First-principles data

Mg2SnS4 (space group I4/mmm)
functional: LDA
net magnetization: 0.00 μ_B/atom

AlSiCN (space group R3m)
functional: r2SCAN+D4
net magnetization: 0.00 μ_B/atom

CaPbSn (space group Cmcm)
functional: r²SCAN
net magnetization: 0.00 μ_B/atom

LiY3SiS7 (space group P63)
functional: r2SCAN+rVV10
net magnetization: 0.00 μ_B/atom